Simulation summary

the gas-phase dissociation CF3SH⁺ → CF3S⁺ (rearranged) + H, parent molecule: trifluoromethanethiol / ωB97M-V//ωB97X-D3(BJ) (remark: not checked against measurements) / dissociation energy at 0 K: 2.51 eV
gas-phase dissociation [(InCl3)2]⁺ → InCl3⁺ + InCl3 / ωB97M-V//ωB97X-D3(BJ) (remark: not checked against measurements) / dissociation energy at 0 K: 2.03 eV
the gas-phase dissociation MgMeCl⁺ → MgMe + Cl⁺ / ωB97M-V//ωB97X-D3(BJ) (remark: not checked against measurements) / dissociation energy at 0 K: 8.66 eV
unimolecular decomposition of the isolated Co(CO)(NO)(PH3) cation to Co(CO)(PH3) + NO⁺ / ωB97M-V//ωB97X-D3(BJ) (remark: not checked against measurements; the double hybrid and the other functionals disagree; spin-contaminated) / dissociation energy at 0 K: 4.30 eV
anion dissociation (ZrO2⁻ → ZrO⁻ + O, gas phase) / ωB97M-V//ωB97X-D3(BJ) (remark: not checked against measurements) / dissociation energy at 0 K: 6.81 eV
the gas-phase dissociation ZnEtCl⁻ → ZnEt⁻ + Cl / ωB97M-V//ωB97X-D3(BJ) (remark: not checked against measurements) / dissociation energy at 0 K: 4.08 eV
gas-phase dissociation SnEtCl2⁺ → SnCl2 + C2H5⁺ / ωB97M-V//ωB97X-D3(BJ) (remark: not checked against measurements) / dissociation energy at 0 K: 1.20 eV
reaction MoO(OH)2⁺(g) → Mo(OH)2⁺(g) + O(g) / ωB97M-V//ωB97X-D3(BJ) (remark: not checked against measurements) / dissociation energy at 0 K: 5.69 eV
Br⁻ formation from gas-phase RhBr(CO)2⁻ by neutral loss of Rh(CO)2 / ωB97M-V//ωB97X-D3(BJ) (remark: not checked against measurements) / dissociation energy at 0 K: 2.12 eV
gas-phase dissociation Ir(C5Me5)(CO)⁺ → Ir(C5Me5)⁺ + CO / ωB97M-V//ωB97X-D3(BJ) (remark: not checked against measurements) / dissociation energy at 0 K: 2.32 eV
the gas-phase dissociation CH2FCF3⁻ (much stretched) → CF3CHF⁻ + H, parent molecule: 1,1,1,2-tetrafluoroethane / ωB97M-V//ωB97X-D3(BJ) (remark: not checked against measurements; the ion is at best metastable) / dissociation energy at 0 K: 2.21 eV
the gas-phase dissociation RuBr2(CO)3⁺ → RuBr2(CO)2⁺ + CO / ωB97M-V//ωB97X-D3(BJ) (remark: not checked against measurements; a ground state's spin is unsure) / dissociation energy at 0 K: 1.46 eV
the gas-phase dissociation FeBr2(CO)2⁻ → FeBr2(CO)⁻ + CO / ωB97M-V//ωB97X-D3(BJ) (remark: not checked against measurements) / dissociation energy at 0 K: 0.61 eV
gas-phase dissociation WOF4(OMe2)⁺ (in loosely held pieces) → WOF3(OMe2) + F⁺ / ωB97M-V//ωB97X-D3(BJ) (remark: not checked against measurements) / dissociation energy at 0 K: 12.07 eV
formation of Br⁺ and InO by cleavage of the rearranged molecular ion InOBr⁺ in the gas phase / ωB97M-V//ωB97X-D3(BJ) (remark: not checked against measurements) / dissociation energy at 0 K: 5.70 eV
the gas-phase dissociation WF3Cl2⁺ → WF3Cl + Cl⁺ / ωB97M-V//ωB97X-D3(BJ) (remark: not checked against measurements; a ground state's spin is unsure) / dissociation energy at 0 K: 7.38 eV
the gas-phase dissociation SeMe(vinyl)⁻ (in loosely held pieces) → SeMe⁻ + C2H3 / ωB97M-V//ωB97X-D3(BJ) (remark: not checked against measurements; the ion is at best metastable) / dissociation energy at 0 K: 0.98 eV
elimination of neutral H2O from gaseous BCl2(OH2)⁻ (a loosely bound anionic complex) to form BCl2⁻ / ωB97M-V//ωB97X-D3(BJ) (remark: not checked against measurements) / dissociation energy at 0 K: 0.56 eV
gas-phase dissociation ZrCpMe3⁻ → ZrMe3 + Cp⁻ / ωB97M-V//ωB97X-D3(BJ) (remark: not checked against measurements) / dissociation energy at 0 K: 2.81 eV
ZrCl3⁺ formation via neutral loss of NH2 from ZrCl3(NH2)⁺ in the gas phase / ωB97M-V//ωB97X-D3(BJ) (remark: not checked against measurements) / dissociation energy at 0 K: 2.35 eV
loss of neutral OAc from SiCl3(OAc)⁻ to form SiCl3⁻ in the gas phase / ωB97M-V//ωB97X-D3(BJ) (remark: not checked against measurements) / dissociation energy at 0 K: 2.58 eV
the gas-phase dissociation Mo(CO)2(CNMe)⁻ → Mo(CO)2 + CNMe⁻ (as loosely held pieces), CNMe: methyl isocyanide / ωB97M-V//ωB97X-D3(BJ) (remark: not checked against measurements; a ground state's spin is unsure) / dissociation energy at 0 K: 3.31 eV
gas-phase dissociation Al(O2CH)3⁻ (rearranged) → Al(O2CH)2 + O2CH⁻ / ωB97M-V//ωB97X-D3(BJ) (remark: not checked against measurements; the ion is at best metastable) / dissociation energy at 0 K: 2.53 eV
gas-phase dissociation Se(iPr)⁺ → Se + iPr⁺ / ωB97M-V//ωB97X-D3(BJ) (remark: not checked against measurements) / dissociation energy at 0 K: 1.24 eV
gas-phase dissociation Ti(NH2)3(NMe2)⁻ → Ti(NH2)3 + NMe2⁻ / ωB97M-V//ωB97X-D3(BJ) (remark: not checked against measurements) / dissociation energy at 0 K: 2.94 eV
the gas-phase dissociation HfHF3⁺ → HfHF2⁺ + F / ωB97M-V//ωB97X-D3(BJ) (remark: not checked against measurements) / dissociation energy at 0 K: 3.63 eV
the gas-phase dissociation (COF)2⁻ → CFCFO + O⁻, parent molecule: oxalyl fluoride / ωB97M-V//ωB97X-D3(BJ) (remark: not checked against measurements; a ground state's spin is unsure) / dissociation energy at 0 K: 7.70 eV
the gas-phase dissociation In(acac)⁺ → In⁺ + acac, acac: acetylacetonato / ωB97M-V//ωB97X-D3(BJ) (remark: not checked against measurements) / dissociation energy at 0 K: 1.79 eV
the gas-phase dissociation SnH(NMe2)2⁻ → Sn(NMe2)2 + H⁻ / ωB97M-V//ωB97X-D3(BJ) (remark: not checked against measurements) / dissociation energy at 0 K: 2.48 eV
the gas-phase dissociation GeCl3(dmp)⁺ → GeCl2(dmp) + Cl⁺, dmp: 3-dimethylaminopropyl / ωB97M-V//ωB97X-D3(BJ) (remark: not checked against measurements) / dissociation energy at 0 K: 8.91 eV
gas-phase dissociation AlEt2Cl⁺ → AlEt2⁺ + Cl / ωB97M-V//ωB97X-D3(BJ) (remark: not checked against measurements) / dissociation energy at 0 K: 2.48 eV
gas-phase dissociation MoCpCl(CO)⁺ → MoCp(CO) + Cl⁺ / ωB97M-V//ωB97X-D3(BJ) (remark: not checked against measurements; a ground state's spin is unsure) / dissociation energy at 0 K: 10.62 eV